Crystal, Symmetry, System, Theory, Remark, Result
BSe, P-3m1, "isolated sheet, 3 layers", HSE06+D3, -, calculated lowest direct band-gap energy E_dir 3.934 eV; directionally averaged hole effective mass (harmonic mean) 8.457 m_e
K2HfH4F2, Amm2, -, r²SCAN, -, theoretical density 4.387 g/cm^3; mean NN distance 2.155 angstrom; length of lattice vector a 3.270 angstrom; lattice parameter b 11.07 angstrom; cell length c 6.247 angstrom; mean nearest-neighbour (NN) separation for hydrogen 2.012 angstrom
Pt5Pd3, P4/mmm, "neutral missing palladium atom (v_{Pd}) (site 2 of 2), 32-atom cell, Pt-rich", MACE-MPA-0 (machine-learned potential), -, energy of formation 1.1 eV
Nb2MoSi2, P4/mbm, "W substituting for Mo, 1 in 6", PET-OMat-S (machine-learned potential), -, substitution energy E_sub 0.3 eV
Pt3Cu2Al3, P4mm, -, r²SCAN, -, electronic DOS in a window of about ±0.4 eV centered on the Fermi energy 0.352 states/eV per atom
In4GaAs3Sb2, Cm, "neutral missing indium atom (v_{In}) (site 2 of 4), 30-atom cell", HSE, -, calculated energy gap between occupied and unoccupied states 0.000 eV
V2CrGaO6, R3, "lead on the vanadium site (Pb_{V}) (site 1 of 2), 1 in 8", BLYP, -, calculated largest energy gap near the Fermi level 0.290 eV; calculated energy gap between occupied and unoccupied states 0.000 eV
RuRh6Pd, P4/mmm, "neutral antisite rhodium on the palladium sublattice (Rh_{Pd}), 32-atom cell", r²SCAN, -, mean outward relaxation of the nearest neighbours around the defect -0.021 angstrom; maximum host-atom displacement Δr_max 0.028 angstrom
Pt3Ag2, I4/mmm, -, r²SCAN, -, formation energy 0.0 eV/atom
Sc3Ru2Pt, P-3m1, -, HSEsol, -, electronic DOS in a window of about ±0.4 eV centered on the Fermi energy 0.333 states/eV per atom
Sc12Ir2TeSe3, P-6, -, GGA-PBEsol, -, formation energy -1.0 eV/atom
Be17Hf2, R-3m, "zirconium on the hafnium site (Zr_{Hf}), 1 in 4", MACE-MPA-0 (machine-learned potential), -, substitution energy E_sub -0.1 eV
YAuAl, Pnma, "cadmium on the gold site (Cd_{Au}), 1 in 8", MS0, doubtful: it includes the strain energy of another functional's geometry, substitution energy E_sub 1.7 eV
Cs2CdGeS4, I-4, -, r²SCAN, -, conduction-band effective mass 0.48 m_e
Sc2CrH6(111) surface, Fm-3m, 15.0 Å film, LDA, -, electron affinity (EA) 2.7 eV
Sc4CoNi3(110) surface, P4/mmm, 8.8 Å film, GGA-PBEsol, -, surface energy σ 1.5 J m⁻²